DFT results

When CdSnSi2O6 (C2/c) is calculated with optB88-vdW (remark: doubtful: it includes the strain energy of another functional's geometry), the formation energy is -2.2 eV per atom.

When AuSn₂Sb₂ (Aea2, no. 41) is calculated with DFT (PBEsol), the formation energy is 0.0 eV per atom.

When Ca5Ni2Ag (I4/mcm) is calculated with DFT (PBE), the formation energy is -0.2 eV per atom.

When fluorite-type ScH2 (Fm-3m) is calculated with DFT (PBEsol), the formation energy is -0.8 eV per atom. Experimentally, it has a formation enthalpy of -200.4 kJ/mol (CaF2 type, 298 K).

We ran MS2 on Mg₂ZnS₃ (P3m1, no. 156) (remark: doubtful: it includes the strain energy of another functional's geometry) and found that its formation energy is -1.3 eV per atom.

When Sn₃Ge₅ (Pm, no. 6) is calculated with PET-OMat-S (machine-learned potential), the formation energy is 0.0 eV per atom.

When Mn2IrC2 (Cmcm) is calculated with DFT (PBE), the formation energy is 0.3 eV per atom.

When mercury(II) phosphide (Hg₃P₂) (Pn-3m, no. 224) is calculated with DFT (LDA) (remark: doubtful: it includes the strain energy of another functional's geometry), the formation energy is 0.4 eV per atom.